amorphous Si28B24N54C8H10 cell representing SiBCN with 8 at.% H, reaction Si-C + CH3OH → Si-OCH3 + H-C of one molecule with one Si-C bond, at one 1.9 Å bond picked as typical, with the attacked Si bonded to 2 N and 2 C, and the leaving C to 2 B and 2 Si at angles of 95°, 115° and 130° to the bond
functional: rev-vdW-DF2 on r2SCAN+rVV10 geometries
remark: not checked against measurements; the glass is a bond-switching model; other bonds change too; this glass's gap and easiest reactions may be those of defects
energy of the molecule beside the bond before it reacts (relative to the free gas and the empty glass): 0.69 eV